Calculated properties

Y2Sb [No. 139], substitutional Bi impurity at the Sb site (Bi_Sb), 1 in 10 / v2-sregTM / D(E) averaged from about 0.4 eV below to about 0.4 eV above E_F: 1.069 states/eV per atom
NiCuAl2 [Cm], neutral Al vacancy (next to 9 Al and 3 Ni), 36-atom cell / HSE03 / D(E) averaged from about 0.4 eV below to about 0.4 eV above E_F: 0.391 states/eV per atom
Nb2Ru [No. 139], neutral vacant Nb site (Va_Nb), 27-atom cell / SOGGA (remark: doubtful) / D(E) averaged from about 0.4 eV below to about 0.4 eV above E_F: 0.781 states/eV per atom
TiNbAl2 [No. 123] / r2SCAN meta-GGA / D(E) averaged from about 0.4 eV below to about 0.4 eV above E_F: 0.634 states/eV per atom
B2 TiRu [No. 221], substitutional Ni impurity at the Ru site (Ni_Ru), 1 in 16 / DFT-LDA / D(E) averaged from about 0.4 eV below to about 0.4 eV above E_F: 0.432 states/eV per atom
PdAl2 [No. 225], substitutional Ag impurity at the Pd site (Ag_Pd), 1 in 8 / r2SCAN+rVV10 / D(E) averaged from about 0.4 eV below to about 0.4 eV above E_F: 0.367 states/eV per atom
ZrMo2B4 [No. 12], substitutional Ta impurity at the Mo site (Ta_Mo), 1 in 10 / HISS / D(E) averaged from about 0.4 eV below to about 0.4 eV above E_F: 0.240 states/eV per atom
Ba2AgCu [No. 160], neutral vacant Ba site (Va_Ba) (site 1 of 2), 28-atom cell / HSE12 / D(E) averaged from about 0.4 eV below to about 0.4 eV above E_F: 0.589 states/eV per atom
Sc3Au2CuZn3 [No. 157], neutral vacant Au site (Va_Au), 27-atom cell / DFT (PBEsol) / D(E) averaged from about 0.4 eV below to about 0.4 eV above E_F: 0.670 states/eV per atom
FeCo3Al2 [No. 123] / r2SCAN+rVV10 / D(E) averaged from about 0.4 eV below to about 0.4 eV above E_F: 0.274 states/eV per atom / DOS spin polarization near E_F: 18.72 % / largest local magnetic moment (spin contribution): 3.035 Bohr magnetons
Li4IrO5 [No. 87], substitutional F impurity at the O site (F_O) (next to 1 Ir and 5 Li), 20% F / r2SCAN meta-GGA (remark: doubtful: the average over energy may be far from the value at the Fermi level itself, and can even change the other way) / D(E) averaged from about 0.4 eV below to about 0.4 eV above E_F: 0.465 states/eV per atom
Nb5S4 [No. 87] / DFT (PBEsol) / D(E) averaged from about 0.4 eV below to about 0.4 eV above E_F: 0.492 states/eV per atom
Co2AlSi2 [No. 164], substitutional Be impurity at the Si site (Be_Si), 16.7% Be / r2SCAN meta-GGA / D(E) averaged from about 0.4 eV below to about 0.4 eV above E_F: 0.511 states/eV per atom
VCo6Ge [No. 123], substitutional In impurity at the Ge site (In_Ge), 1 in 4 / DFT (PBEsol) / D(E) averaged from about 0.4 eV below to about 0.4 eV above E_F: 1.299 states/eV per atom / DOS spin polarization near E_F: -41.00 % / cell spin magnetic moment: 19.34 Bohr magnetons / largest local magnetic moment (spin contribution): 1.501 Bohr magnetons
Ag4Zn3 [No. 191] / DFT-LDA / D(E) averaged from about 0.4 eV below to about 0.4 eV above E_F: 0.324 states/eV per atom
Ti2Pd2InGa [No. 187], neutral vacant In site (Va_In), 36-atom cell / r2SCAN meta-GGA / D(E) averaged from about 0.4 eV below to about 0.4 eV above E_F: 0.646 states/eV per atom
BaGaSbF [No. 129], neutral interstitial N (N_i), 32-atom cell / r2SCAN meta-GGA (remark: doubtful) / D(E) averaged from about 0.4 eV below to about 0.4 eV above E_F: 0.154 states/eV per atom
Hf4N5 [I4/m], neutral N vacancy (5-fold site), 36-atom cell / HSE12 / D(E) averaged from about 0.4 eV below to about 0.4 eV above E_F: 0.158 states/eV per atom
La4Ag6CuNi [No. 42] / LAK / D(E) averaged from about 0.4 eV below to about 0.4 eV above E_F: 0.691 states/eV per atom
Ti2Pt3S5Se5 [No. 156] / GFN1-xTB (tight binding) / D(E) averaged from about 0.4 eV below to about 0.4 eV above E_F: 0.841 states/eV per atom
TiNb2Mo4Al [No. 12] / DFT (PBEsol) (remark: doubtful: the average over energy may be far from the value at the Fermi level itself, and can even change the other way) / D(E) averaged from about 0.4 eV below to about 0.4 eV above E_F: 0.952 states/eV per atom
L10 VIr [No. 123], substitutional Ta impurity at the vanadium site (Ta_V), 1 in 16 / TM / D(E) averaged from about 0.4 eV below to about 0.4 eV above E_F: 1.018 states/eV per atom
La2Rh3CuAl4 [P-4m2], Ag substituting for Rh (4-fold site), 1 in 12 / HSE12s / D(E) averaged from about 0.4 eV below to about 0.4 eV above E_F: 0.605 states/eV per atom
Ru2CuO6 [P42/mnm], neutral H interstitial, 36-atom cell / GAM / D(E) averaged from about 0.4 eV below to about 0.4 eV above E_F: 0.622 states/eV per atom